monolayer MoSSe (S side down) on Au(110); r2SCAN+rVV10; unrelaxed work of separation W_sep 0.842 J m-2; interface distance d 2.45 Å; contact work function 5.05 eV; shift of the vacuum level caused by the 2D overlayer -0.978 eV